Q: What does LDA give for tetragonal (P42/nmc) ZrO2 with V on 3.12% of the cation sites and N on 1.56% of the anion sites (stress-free, one quasi-random Zr31VO63N cell) (remark: the same calculation in r2SCAN+rVV10 missed its lab check)?
A: The energy above the polar orthorhombic phase (Pca2_1) is -1.0 meV per formula unit.

Task: estimate the optB88-vdW//rev-vdW-DF2 result for Al(CH₃)₃ adsorbed on the Rh(211) surface with 1.7 preadsorbed acetylacetonate ligands per nm² (1.78 nm² cell, acac: acetylacetonate) (remark: the same calculation in rev-vdW-DF2 missed its lab check on clean surfaces; an adsorbed state may be short-lived; it may split as it lands).
Answer: E_ad (negative = bound) -2.55 eV

Q: What does HSE06 give for the Ge_La-N_O associate in hexagonal La₂O₃ [P3̄m1, No. 164] (charge +3, spin 1/2, on the O site with 4 La at a mean 2.39 Å, about C1 symmetry, nucleus: La with 7 O at 2.30 to 2.82 Å, 3.64 Å from the atom with the most spin) (remark: the isotropic part lacks core polarization)?
A: The isotropic HFCC for lanthanum-139 is 7.22 MHz and the lanthanum-139 axial hyperfine parameter b (with A∥ = a + 2b) is 3.74 MHz.

Task: estimate the ωB97M-V/SMD//B3LYP-D4 result for the second transition state in the aqueous cleavage of the Si-C bond of Si(OH)3-C6H5 (a cluster model of a low-k film, as made or after a plasma) by HF2⁻ (3 further explicit waters, etchant at 1 mol/L, associative path; at this point: Si-C breaks and H transfer).
Answer: Si-C Wiberg bond order (bond to the leaving group) 0.39, IAO charge on the central Si atom 1.86 e and IAO partial charge of the leaving carbon atom -0.47 e

Task: estimate the B3LYP-D4/C-PCM result for TS2 of In-As bond cleavage in the InAs model cluster In(OH)₂(H₂O)-AsH₂ under aqueous acid hydrolysis with H₃O⁺ (4 further explicit waters, etchant at 1 mol/L, hydrolysis; at this point: In-As breaks).
Answer: indium–arsenic separation along the bond to the leaving group 3.280 Å and imaginary-mode frequency ν_i (magnitude) 41 1/cm

Q: What does r2SCAN on HSE06 geometries give for the Zn_Al-Zn_Al associate in corundum (Al₂O₃) (charge 0, spin 1, about Ci symmetry, nucleus: Zn with 6 O at 1.91 to 2.16 Å, part of the defect, 1.98 Å from the atom with the most spin, mean of 2 alike) (remark: HSE06, which gave the structure, may spread the hole too far; the isotropic part lacks core polarization)?
A: The a_iso(⁶⁷Zn) is -26.1 MHz and the ⁶⁷Zn anisotropic hyperfine constant b (A∥ = a + 2b) is 1.75 MHz.

Q: What does r2SCAN give for an ordered alloy with Pb on 1 of 16 Mo sites in Mo [Im3̄m, No. 229] (neutral Mo15Pb cell of symmetry Pm-3m)?
A: The mean lattice parameter ⟨a⟩ (host-cell basis) is 3.179 Å.

Q: What does harmonic transition-state theory on r2SCAN+rVV10//rev-vdW-DF2 give for the surface reaction SiH₃SiH₂* → SiH₃* + SiH₂* on the Si termination of HfSi(210) indexed with b < c < a (remark: the same calculation in rev-vdW-DF2 missed its lab check on barriers)?
A: The log10(k_rev/s⁻¹) at 300 °C, per site at unit coverages is 7.1.

Q: What does ωB97M-V//r2SCAN+rVV10 give for the etch step *Zn + *SH + HF(g) + H2O(g) → *Zn-F + H2O(g) + H2S(g) (HF turning SH into H2S, with H2O as the proton's relay) on zinc-blende ZnS(110), with one H2S for each top Zn, a third of them split into SH and H (1.22 nm² cell) (remark: not checked against measurements; a lower path may exist; the reference surface relaxed to a lower form)?
A: The activation energy E_a, referenced to the adsorbed state is 1.34 eV and the apparent activation barrier relative to the separated reactants is 0.23 eV.

Q: What does HSE06 on r2SCAN geometries give for an O atom (bonded to 1 Ga and 2 Zn at 1.80 to 1.91 Å) in amorphous Ga-Zn oxide (Ga:Zn = 1:5) (defect-free, quenched sample 3) (remark: such values missed their lab check; a learned potential made the glass; the sign means little, as η is near 1)?
A: The ¹⁷O quadrupole coupling constant (C_Q) is -4.65 MHz.

Q: What does r2SCAN give for WC [P-6m2] (WC-type structure, in biaxial tension in (0001), equal strains in the plane, free along its normal)?
A: The minimum phonon frequency over q-points commensurate with a small supercell at a biaxial strain of 10% (excluding acoustic modes at Γ, imaginary given as negative) is 2.62 THz and the minimum phonon frequency over q-points commensurate with a small supercell at a biaxial strain of 14% (excluding acoustic modes at Γ, imaginary given as negative) is 0.96 THz.

Q: What does RPBE ΔSCF on r2SCAN+rVV10 geometries give for a surface Ta atom (bonded to H and 5 N; 0.6 Å below the adsorbate-free surface's top heavy atom; one of 3 alike) beside intact adsorbed SiH3(NiPr2) on bare, distorted (100) surface of cubic TaN (coverage 0.65 per nm²) (remark: its lab check passed, but had no case like this; the thin slab distorts; the surface is metastable, as it has a lower form; the slab is probably too thin, so it may be 0.4 eV off; its calibration, in a metal, may not carry over; at best metastable, as a reacted form is lower)?
A: The Ta 4f7/2 binding energy (referenced to the Fermi level, calibrated to one measured line) is 23.62 eV.

Q: What does PBEsol on rescaled r2SCAN geometries give for a free-standing 3.09 nm thick (100) film of OsSi [Pm3̄m, No. 221] (21 atomic layers, both faces Si-terminated) (remark: not checked against measurements)?
A: The formation energy per atom relative to the bulk compound at 0 K (chemical potential of excess atoms taken from silicon in the diamond structure) is 0.113 eV per atom and the E_excess/A_nominal at 0 K (surplus atoms vs. diamond Si) is 2.20 J m-2.

Q: What does HSE06 give for substitutional P on a threefold-coordinated Si site with three Si neighbors near the Si₂N₂O/Si(001) interface (1.0 Å into the Si from interface 2) (remark: one site in one model; shallow levels aren't counted)?
A: The most stable charge state over the full Si bandgap is 0.00 e.

Task: estimate the HSE06 on r2SCAN+rVV10 geometries result for a free-standing (001) slab of polar orthorhombic (Pca21) ZrO₂ with 2 cation layers (polar axis c, with 2 H2O taken up on each face per 27 Å² cell) (remark: this method missed its lab check; it may have no barrier to the lower form; sensitive to the arrangement of H; only metastable; the k-mesh can miss a band edge).
Answer: bulk-referenced ionization potential of the positively polarized surface 6.44 eV and ionization energy from the bulk VBM at the negative polar surface 6.76 eV

Q: What does HSE06 ΔSCF give for an O atom (bonded to 2 Si at 1.62 to 1.63 Å with an angle of 137°; 3.5 Å from the defect's centre; 3.0 Å into the amorphous SiO2 from the interface) at a Si dangling bond (backed by three Si, a centre of the Pb family) with added NH2 (charge 0; 0.1 Å into the amorphous SiO2 from the interface) in a stack of SiO₂/Si(001) (model 3) (remark: atoms' shifts narrowly missed their lab check; one small model of the interface)?
A: The ΔE_B(O 1s) relative to the same atom in the defect-free system is 0.08 eV.

Task: estimate the HSE06 result for model 3 of an O vacancy near the interface of SiO₂ on polar 4H-SiC faces (4.4 Å into the amorphous SiO2 from interface 2, the C face, (000-1), of 4H-SiC against SiO2, at a site bonded to 2 Si) (remark: one site in one model; one charge is only metastable; this method missed its lab check; includes rebonding).
Answer: Franck–Condon level for +1 → 0 above the valence band top of 4H-SiC 3.53 eV, relaxation energy after the vertical transition from charge +1 to 0 5.00 eV and ΔQ (+1/0) 8.3 amu^½ Å

Q: What does PBEsol ΔSCF on r2SCAN+rVV10 geometries give for an N atom (bonded to C and Ta, and to Ru of the surface) of intact adsorbed Ta(NtBu)(NEt2)3 on bare Ru(0001) (coverage 0.63 per nm²) (remark: not checked against measurements)?
A: The core-level N 1s binding-energy shift (relative to N bonded to C and Ta in gaseous Ta(NtBu)(NEt2)3, after adding the adsorbate-free surface's work function) is 0.37 eV.

Q: What does PBEsol ΔSCF on HSE06 geometries give for a Si atom (bonded to 2 O at 1.70 to 1.80 Å and 2 Si at 2.41 to 2.44 Å; 0.0 Å from the defect's centre; 0.1 Å into the Si from the interface) at a Si dangling bond (backed by two Si and one O) (charge +1; 0.1 Å into the Si from the interface) in a stack of Si(001)–Al₂O₃ interface (remark: atoms' shifts narrowly missed their lab check; one small model of the interface; the frozen core made Si's shifts 12% too large in test molecules)?
A: The silicon 2p core-electron binding energy relative to its average inside the Si with the defect absent is 2.47 eV, the initial-state term of the Si 2p XPS chemical shift, measured from the mean peak position within the Si layer of the defect-free model is 2.21 eV and the final-state relaxation part of the Si 2p chemical shift vs. the average line inside defect-free silicon is 0.26 eV.

Q: What does r2SCAN give for interstitial Mo in monoclinic HfO2 [P21/c] (remark: the spin is unsure; a lower state may be missing)?
A: The local magnetic moment on the Mo atom in charge state -1, within its PAW sphere is 0.90 μB.

Q: What does RPBE on rescaled r2SCAN geometries give for a free-standing 0.56 nm diameter [100] nanowire of TiAl [P4/mmm] (indices of the four-atom cell, 6 atoms per repeat, as Al3Ti3) (remark: functionals differ widely on its moments)?
A: The electronic density of states at the Fermi energy, N(E_F) is 0.830 states/(eV atom).

Task: estimate the optB86b-vdW on r2SCAN geometries result for neutral V_Si in IrSi [Pnma, No. 62] (rich limits set by the pure elements or spontaneous vacancies, ignoring other compounds) (remark: not checked against measurements).
Answer: formation energy under Ir-rich conditions 2.17 eV and formation energy under Si-rich conditions 3.47 eV

Q: What does harmonic transition-state theory on RPBE//rev-vdW-DF2 give for SiH₃Cl* dissociation to SiH₃* + Cl* over Si-precovered, Si-terminated NbSi₂(101̄2) (13.7 adatoms/nm²) (1.53 nm² cell) (remark: the layer has a lower arrangement that the search missed; the reactant is unbound in this method, so this means little)?
A: The base-10 logarithm of the forward reaction rate constant in s⁻¹ at 200 °C is 5.3, the base-10 logarithm of the forward reaction rate constant in s⁻¹ at 300 °C is 6.4 and the base-10 logarithm of the forward reaction rate constant in s⁻¹ at 400 °C is 7.3.

Task: estimate the r2SCAN result for a free-standing 0.76 nm diameter [100] nanowire of TaC [Fm3̄m, No. 225] (18 atoms per repeat, as Ta9C9) (remark: not checked against measurements).
Answer: excess energy with respect to bulk at 0 K 0.812 eV per atom and energy relative to bulk, normalised to the nominal surface area (T = 0 K) 2.21 J m-2